Simulation summary

Si in P-1, Ga substituting for Si (site 1 of 4), 1 in 32 by PBEsol → lattice constant a 3.845 Å, lattice constant b 6.324 Å, lattice constant c 7.173 Å, volume change per atom 0.280 %